DFT results

rVV10 predicts that a sheet of HfS$_{6}$SnTi [R3] (1L nanosheet) has a calculated minimum direct energy gap of 0.925 eV.
HSE06 predicts that the (100) face of Ga$_{5}$InN$_{6}$ [C2] (14.6 Å thick layer) has a calculated minimum direct energy gap of 2.363 eV.